When a free-standing Hf0.5Zr0.5O2 slab (parent phase: tetragonal P42/nmc, orientation: (100), cation layers: 8) (indexed with a = 3.6 Å, b = 3.6 Å, c = 5.2 Å, alternating Hf/Zr planes, (1×2) surface cell, unpassivated) is calculated with r²SCAN+rVV10 (remark: not checked against measurements; it may have no barrier to the lower form; only metastable), the cation layer 7 effective coordination number (layers numbered from the higher-vacuum-level side) is 6.5 and the cation layer 8 effective coordination number (layers numbered from the higher-vacuum-level side) is 5.6.